Computed values

gallium zinc oxide (amorphous, 2 Ga per 1 Zn), Ga atom (bonded to 6 O; 3.76 Å from the defect) at an O vacancy (charge +2; the missing O was bonded to 2 Ga and 2 Zn; nearest metals Ga at 2.2 Å, Zn at 2.4 Å, Ga at 2.4 Å, Zn at 2.7 Å and Zn at 2.8 Å) | r2SCAN (remark: not checked against measurements; a learned potential made the glass; without the cell's charged background, about 0.2 eV higher per unit of positive charge; with the core hole its sign may differ) | Ga 1s XPS binding energy shift (initial-state approximation) referenced to the mean of all Ga sites in the defect-free film: -0.40 eV | initial-state gallium 1s core-electron binding energy minus that of the same atom without the defect: 0.05 eV
amorphous In-Ga-Zn oxide (In:Ga:Zn = 1:3:6), Ga atom (bonded to 4 O; 3.96 Å from the defect) at an O vacancy with one H 2.4 Å away (charge -1; as H on metal; the missing O was bonded to 2 In, 1 Ga and 1 Zn; the metals nearest to the vacant site are In at 1.7 Å, Ga at 1.9 Å, Zn at 2.3 Å, In at 2.6 Å and Zn at 3.4 Å) | r2SCAN (remark: not checked against measurements; a learned potential made the glass; it may ionize in a larger cell; metals trap two of the electrons, and in HSE06 such forms are almost never as stable as charge +1; without the cell's charged background, about 0.2 eV higher per unit of positive charge; with the core hole its sign may differ) | Ga 1s XPS binding energy shift (initial-state approximation) referenced to the mean of all Ga sites in the defect-free film: 0.08 eV | initial-state gallium 1s core-electron binding energy minus that of the same atom without the defect: -0.03 eV
amorphous indium gallium zinc oxide with an atomic ratio of In:Ga:Zn = 1:4:1, Ga atom (neighbours O at 1.86, 1.86, 1.96, 1.97 and 1.99 Å; nearest metal Zn at 2.87 Å; 3.83 Å from the defect) at an O vacancy (charge +2; the missing O was bonded to 2 Ga and 1 Zn; nearest metals Ga at 2.2 Å, Zn at 2.5 Å, Ga at 2.9 Å, Ga at 3.0 Å and Ga at 3.2 Å) | r2SCAN (remark: not checked against measurements; a learned potential made the glass; includes a lasting rearrangement of the glass; without the cell's charged background, about 0.2 eV higher per unit of positive charge; with the core hole its sign may differ) | Ga 1s XPS binding energy shift (initial-state approximation) referenced to the mean of all Ga sites in the defect-free film: -0.61 eV | initial-state gallium 1s core-electron binding energy minus that of the same atom without the defect: -0.40 eV
indium gallium oxide (amorphous, 1 In per 1 Ga), Ga atom (neighbours O at 1.84, 2.00, 2.00 and 2.05 Å; H at 1.64 Å; nearest metal In at 3.29 Å; 1.64 Å from the defect) at an O vacancy with one H 3.3 Å away (charge -1; as H on metal; the missing O was bonded to 1 In and 2 Ga; the metals nearest to the vacant site are In at 1.5 Å, Ga at 1.7 Å, Ga at 2.7 Å, Ga at 3.5 Å and In at 3.7 Å) | r2SCAN (remark: not checked against measurements; a learned potential made the glass; metals trap two of the electrons, and in HSE06 such forms are almost never as stable as charge +1; without the cell's charged background, about 0.2 eV higher per unit of positive charge; with the core hole its sign may differ) | Ga 1s XPS binding energy shift (initial-state approximation) referenced to the mean of all Ga sites in the defect-free film: 0.36 eV | initial-state gallium 1s core-electron binding energy minus that of the same atom without the defect: -0.04 eV
Ga2O3 with an amorphous structure, Ga atom (bonded to 6 O; 2.43 Å from the defect) at interstitial H (charge +1; as a hydroxyl; nearest metals Ga at 2.4 Å, Ga at 2.4 Å, Ga at 2.5 Å, Ga at 2.5 Å and Ga at 2.6 Å) | r2SCAN (remark: not checked against measurements; a learned potential made the glass; without the cell's charged background, about 0.2 eV higher per unit of positive charge; with the core hole its sign may differ) | Ga 1s XPS binding energy shift (initial-state approximation) referenced to the mean of all Ga sites in the defect-free film: -0.21 eV | initial-state gallium 1s core-electron binding energy minus that of the same atom without the defect: 0.39 eV
amorphous indium gallium zinc oxide with an atomic ratio of In:Ga:Zn = 2:3:1, Ga atom (bonded to 4 O; to 5 O without the defect; 3.00 Å from the defect) at interstitial H (charge -1; as H on metal; nearest metals Ga at 1.7 Å, In at 1.9 Å, Ga at 2.8 Å, Ga at 3.0 Å and Ga at 3.0 Å) | r2SCAN (remark: not checked against measurements; a learned potential made the glass; usually not the lowest form at this charge; without the cell's charged background, about 0.2 eV higher per unit of positive charge; with the core hole its sign may differ) | Ga 1s XPS binding energy shift (initial-state approximation) referenced to the mean of all Ga sites in the defect-free film: 0.22 eV | initial-state gallium 1s core-electron binding energy minus that of the same atom without the defect: -0.06 eV
gallium zinc oxide (amorphous, 1 Ga per 2 Zn), Ga atom (with a share of the trapped electrons; neighbours O at 1.89, 1.93 and 1.96 Å; nearest metal Ga at 2.52 Å; 1.64 Å from the defect) at an O vacancy with one H 2.8 Å away (charge -1; as H on metal; the missing O was bonded to 3 Ga; the metals nearest to the vacant site are Ga at 1.5 Å, Ga at 1.6 Å, Ga at 2.5 Å, Zn at 3.3 Å and Zn at 3.7 Å) | r2SCAN (remark: not checked against measurements; a learned potential made the glass; metals trap two of the electrons, and in HSE06 such forms are almost never as stable as charge +1; without the cell's charged background, about 0.2 eV higher per unit of positive charge; with the core hole its sign may differ) | Ga 1s XPS binding energy shift (initial-state approximation) referenced to the mean of all Ga sites in the defect-free film: 0.19 eV | initial-state gallium 1s core-electron binding energy minus that of the same atom without the defect: -0.04 eV
gallium zinc oxide (amorphous, 1 Ga per 1 Zn), Ga atom (bonded to 4 O; 3.78 Å from the defect) at an O vacancy (charge 0; the missing O was bonded to 1 Ga and 3 Zn; nearest metals Zn at 1.5 Å, Zn at 1.6 Å, Zn at 1.9 Å, Ga at 1.9 Å and Zn at 3.7 Å) | r2SCAN (remark: not checked against measurements; a learned potential made the glass; with the core hole its sign may differ) | Ga 1s XPS binding energy shift (initial-state approximation) referenced to the mean of all Ga sites in the defect-free film: -0.09 eV | initial-state gallium 1s core-electron binding energy minus that of the same atom without the defect: 0.20 eV
indium gallium oxide (amorphous, 1 In per 2 Ga), Ga atom (bonded to 4 O; 3.13 Å from the defect) at an O vacancy (charge +2; the missing O was bonded to 3 Ga; nearest metals Ga at 1.9 Å, Ga at 2.2 Å, Ga at 2.6 Å, In at 2.8 Å and Ga at 3.1 Å) | r2SCAN (remark: not checked against measurements; a learned potential made the glass; includes a lasting rearrangement of the glass; without the cell's charged background, about 0.2 eV higher per unit of positive charge; with the core hole its sign may differ) | Ga 1s XPS binding energy shift (initial-state approximation) referenced to the mean of all Ga sites in the defect-free film: 0.25 eV | initial-state gallium 1s core-electron binding energy minus that of the same atom without the defect: 0.05 eV
amorphous indium gallium zinc oxide with an atomic ratio of In:Ga:Zn = 1:3:2, Ga atom (bonded to 4 O; 3.58 Å from the defect) at an O vacancy (charge +2; the missing O was bonded to 2 Ga; nearest metals Ga at 1.6 Å, Ga at 2.7 Å, Zn at 2.8 Å, Ga at 3.1 Å and In at 3.5 Å) | r2SCAN (remark: not checked against measurements; a learned potential made the glass; includes a lasting rearrangement of the glass; without the cell's charged background, about 0.2 eV higher per unit of positive charge; with the core hole its sign may differ) | Ga 1s XPS binding energy shift (initial-state approximation) referenced to the mean of all Ga sites in the defect-free film: 0.18 eV | initial-state gallium 1s core-electron binding energy minus that of the same atom without the defect: 0.13 eV
amorphous indium gallium zinc oxide with an atomic ratio of In:Ga:Zn = 10:1:1, Ga atom (bonded to 4 O; 3.36 Å from the defect) at interstitial H (charge +1; as a hydroxyl; nearest metals Zn at 2.5 Å, In at 2.7 Å, In at 2.8 Å, In at 2.8 Å and In at 3.4 Å) | r2SCAN (remark: not checked against measurements; a learned potential made the glass; without the cell's charged background, about 0.2 eV higher per unit of positive charge; with the core hole its sign may differ) | Ga 1s XPS binding energy shift (initial-state approximation) referenced to the mean of all Ga sites in the defect-free film: -0.14 eV | initial-state gallium 1s core-electron binding energy minus that of the same atom without the defect: 0.14 eV
amorphous In-Ga-Zn oxide (In:Ga:Zn = 1:2:1), Ga atom (bonded to 4 O; 3.18 Å from the defect) at an O vacancy (charge 0; the missing O was bonded to 2 Ga and 2 Zn; nearest metals Ga at 1.3 Å, Zn at 1.8 Å, Zn at 2.0 Å, Ga at 2.4 Å and Ga at 3.2 Å) | r2SCAN (remark: not checked against measurements; a learned potential made the glass; includes a lasting rearrangement of the glass; with the core hole its sign may differ) | Ga 1s XPS binding energy shift (initial-state approximation) referenced to the mean of all Ga sites in the defect-free film: -0.11 eV | initial-state gallium 1s core-electron binding energy minus that of the same atom without the defect: -0.02 eV
amorphous In-Ga-Zn oxide (In:Ga:Zn = 3:2:1), Ga atom (bonded to 4 O; 2.57 Å from the defect) at interstitial H (charge -1; as a hydroxyl; nearest metals In at 2.6 Å, Ga at 2.6 Å, In at 2.6 Å, In at 2.6 Å and Ga at 2.9 Å) | r2SCAN (remark: not checked against measurements; a learned potential made the glass; it may ionize in a larger cell; metals trap two of the electrons, and in HSE06 such forms are almost never as stable as charge +1; without the cell's charged background, about 0.2 eV higher per unit of positive charge; with the core hole its sign may differ) | Ga 1s XPS binding energy shift (initial-state approximation) referenced to the mean of all Ga sites in the defect-free film: 0.25 eV | initial-state gallium 1s core-electron binding energy minus that of the same atom without the defect: -0.20 eV
gallium zinc oxide (amorphous, 5 Ga per 1 Zn), Ga atom (bonded to 5 O; to 4 O without the defect; 3.43 Å from the defect) at interstitial H (charge -1; as a hydroxyl; nearest metals Ga at 2.4 Å, Ga at 2.5 Å, Ga at 2.8 Å, Ga at 3.0 Å and Ga at 3.2 Å) | r2SCAN (remark: not checked against measurements; a learned potential made the glass; metals trap two of the electrons; includes a lasting rearrangement of the glass; without the cell's charged background, about 0.2 eV higher per unit of positive charge; with the core hole its sign may differ) | Ga 1s XPS binding energy shift (initial-state approximation) referenced to the mean of all Ga sites in the defect-free film: -0.29 eV | initial-state gallium 1s core-electron binding energy minus that of the same atom without the defect: -0.11 eV
amorphous In-Ga oxide (In:Ga = 1:5), Ga atom (bonded to 4 O; 2.47 Å from the defect) at interstitial H (charge +1; as a hydroxyl; nearest metals Ga at 2.4 Å, Ga at 2.5 Å, In at 2.5 Å, Ga at 2.7 Å and Ga at 3.3 Å) | r2SCAN (remark: not checked against measurements; a learned potential made the glass; without the cell's charged background, about 0.2 eV higher per unit of positive charge; with the core hole its sign may differ) | Ga 1s XPS binding energy shift (initial-state approximation) referenced to the mean of all Ga sites in the defect-free film: -0.14 eV | initial-state gallium 1s core-electron binding energy minus that of the same atom without the defect: 0.18 eV
indium gallium oxide (amorphous, 3 In per 1 Ga), Ga atom (bonded to 5 O; 2.40 Å from the defect) at interstitial H (charge +1; as a hydroxyl; nearest metals Ga at 2.4 Å, In at 2.6 Å, In at 2.7 Å, In at 2.9 Å and In at 3.1 Å) | r2SCAN (remark: not checked against measurements; a learned potential made the glass; without the cell's charged background, about 0.2 eV higher per unit of positive charge; with the core hole its sign may differ) | Ga 1s XPS binding energy shift (initial-state approximation) referenced to the mean of all Ga sites in the defect-free film: 0.01 eV | initial-state gallium 1s core-electron binding energy minus that of the same atom without the defect: 0.10 eV